Computed values

[r²SCAN ΔSCF on HSE06 geometries] SiO2 on strained Si0.75Ge0.25(001) lattice-matched in plane to Si, O atom (bonded to 2 Si at 1.61 to 1.67 Å with an angle of 130°; 3.5 Å from the defect's centre; 1.3 Å into the amorphous SiO2 from the interface) at an O vacancy with added F (charge 0; spin moment 1 μB; 3.8 Å into the amorphous SiO2 from the interface) in a stack (remark: atoms' shifts narrowly missed their lab check; one small model of the interface; the alloy is an ordered stand-in; the mean of any spin-split line): O 1s CLS vs. the same atom with the defect absent = -0.27 eV
[HSE06 ΔSCF] SiO2/4H-SiC (polar faces), O atom (bonded to 2 Si at 1.60 to 1.61 Å with an angle of 144°; 5.6 Å into the amorphous SiO2 from the interface at the Si face (0001) of 4H-SiC) in a stack (remark: atoms' shifts narrowly missed their lab check; one small model of the interface): ΔEB(O 1s) referenced to the average line position inside the a-SiO2 layer = 0.01 eV
[LAK ΔSCF on r²SCAN geometries] amorphous InGaZnO_x (In/Ga/Zn molar ratio 3/1/2), O atom (neighbours Zn at 2.02 Å (which has 4 O), Zn at 2.02 Å (4 O), In at 2.08 Å (5 O), In at 2.10 Å (5 O); 2.67 Å from the defect) at an O vacancy (charge +2; the missing O was bonded to 4 In; nearest metals In at 2.0 Å, In at 2.3 Å, In at 2.4 Å, In at 2.4 Å and Ga at 3.3 Å) (remark: not checked against measurements; a learned potential made the glass; includes a lasting rearrangement of the glass; without the cell's charged background, about 0.2 eV higher per unit of positive charge): O 1s BE shift vs. mean O BE of the defect-free film = 0.82 eV
[r²SCAN ΔSCF] melt-quenched amorphous InGaZnO4 (quench rate 3 K/ps), O atom (neighbours Ga at 1.88 Å (which has 4 O), In at 2.19 Å (7 O), In at 2.19 Å (6 O); 3.26 Å from the defect) at an O vacancy holding one H (charge +1; as H on metal; the missing O was bonded to 2 Ga and 1 Zn; nearest metals Ga at 1.7 Å, Zn at 1.8 Å, Ga at 2.1 Å, Zn at 3.6 Å and In at 3.6 Å) (remark: not checked against measurements; a learned potential made the glass; includes a lasting rearrangement of the glass; without the cell's charged background, about 0.2 eV higher per unit of positive charge): O 1s BE shift vs. mean O BE of the defect-free film = -0.52 eV
[LAK ΔSCF on r²SCAN geometries] amorphous In-Ga-Zn oxide (In:Ga:Zn = 10:1:1), O atom (of a hydroxyl; neighbours Zn at 2.13 Å (which has 5 O), In at 2.20 Å (6 O), In at 2.28 Å (5 O); H at 1.003 Å; 1.0 Å from the defect) at interstitial H (charge +1; as a hydroxyl; nearest metals Zn at 2.4 Å, In at 2.6 Å, Ga at 2.6 Å, In at 2.7 Å and In at 2.8 Å) (remark: a learned potential made the glass; without the cell's charged background, about 0.2 eV higher per unit of positive charge): O 1s BE shift vs. mean O BE of the defect-free film = 1.73 eV
[r²SCAN ΔSCF] amorphous InGaZnO_x (In/Ga/Zn molar ratio 1/1/2), O atom (of a hydroxyl; neighbours Zn at 1.96 Å (which has 4 O), In at 2.13 Å (5 O); H at 0.979 Å; 0.98 Å from the defect) at interstitial H (charge +1; as a hydroxyl; nearest metals Zn at 2.3 Å, In at 2.5 Å, Zn at 2.6 Å, In at 2.7 Å and Zn at 3.2 Å) (remark: a learned potential made the glass; without the cell's charged background, about 0.2 eV higher per unit of positive charge): O 1s BE shift vs. mean O BE of the defect-free film = 0.82 eV
[r²SCAN ΔSCF] beta-Ga2O3 (C2/m), Li on Ga's site, charge -2, on the Ga site with 6 O at 1.94 to 2.07 Å, atom: O with 2 Ga at 1.79 to 1.87 Å and 1 Li at 2.03 Å, 2.0 Å from the defect (remark: such values missed their lab check): O 1s core-level shift relative to the same site in the perfect crystal = -1.63 eV, ΔEB(O 1s) relative to the perfect-crystal O site average = -1.85 eV, initial-state component of the oxygen 1s XPS chemical shift, referenced to the same crystallographic site in the defect-free host = -1.67 eV, final-state contribution to the O 1s core-level shift relative to the same site in the perfect crystal = 0.04 eV
[LAK ΔSCF on r²SCAN geometries] amorphous InGaZnO_x (In/Ga/Zn molar ratio 2/2/1), O atom (neighbours Ga at 1.89 Å (which has 5 O), In at 2.06 Å (6 O), In at 2.25 Å (5 O)), no defects, quench #6 (remark: not checked against measurements; a learned potential made the glass): O 1s BE shift vs. mean O BE of the defect-free film = -0.24 eV